Simulation summary

amorphous InGaZnO4 surface at a coverage of 6.9 OH per nm² by r2SCAN ΔSCF on r2SCAN+rVV10 geometries (remark: its lab check passed, but had no case like this; one small patch, and a learned potential made the glass; the surface is metastable, as it has a lower form; its calibration, in a metal, may not carry over) -> In 3d5/2 core-level binding energy of an interior atom about 5 Å below the surface (relative to vacuum, calibrated against one experimental peak) 448.97 eV, Ga 2p3/2 core-level binding energy of an interior atom about 5 Å below the surface (relative to vacuum, calibrated against one experimental peak) 1121.72 eV, Zn 2p3/2 core-level binding energy of an interior atom about 5 Å below the surface (relative to vacuum, calibrated against one experimental peak) 1025.85 eV
clean InP(110) surface, surface In atom (bonded to 2 P, and to 2 O of the adsorbate; 0.2 Å below the adsorbate-free surface's top heavy atom) beside reacted O3 (split into 3 × O (on In and P)), surface coverage 0.68 nm⁻² by PBEsol ΔSCF on r2SCAN+rVV10 geometries (remark: its lab check passed, but had no case like this; its calibration, in a metal, may not carry over; other products may be lower) -> In 3d5/2 core-electron binding energy (CEBE) from the adsorbate-free substrate's vacuum level on a scale anchored to one measured line 449.47 eV
clean bixbyite In2O3(111) surface, surface In atom (bonded to 4 O, and to Cl of the adsorbate; 1.0 Å below the adsorbate-free surface's top heavy atom) beside reacted MoO2Cl2 (split into ClMoO2 (on In and O) and Cl (on In)), surface coverage 0.56 nm⁻² by PBEsol ΔSCF on r2SCAN+rVV10 geometries (remark: its lab check passed, but had no case like this; its calibration, in a metal, may not carry over; other products may be lower) -> In 3d5/2 core-electron binding energy (CEBE) from the adsorbate-free substrate's vacuum level on a scale anchored to one measured line 449.84 eV
dried amorphous SiO2, with strained, exposed Si and 1.4 free OH per nm², In atom (in C2H6In; bonded to 2 C, and to O of the surface) of reacted InMe3 (split into C2H6In (on O) and CH3 (on Si)), coverage 0.69 per nm² by r2SCAN ΔSCF on r2SCAN+rVV10 geometries (remark: its lab check passed, but had no case like this; one small patch, and a learned potential made the glass; the surface is metastable, as it has a lower form; its calibration, in a metal, may not carry over; other products may be lower) -> In 3d5/2 core-electron binding energy (CEBE) from the adsorbate-free substrate's vacuum level on a scale anchored to one measured line 451.07 eV